Computed values

formula & space group & theory & surface energy [J/m^2] \\
\hline
Cu5Zn4Te3O18 (310) & C2/c & DFT (r2SCAN) & 0.8 \\
Dy2Au3Ga5 (011) & Cmc2_1 & DFT (r2SCAN) & 1.2 \\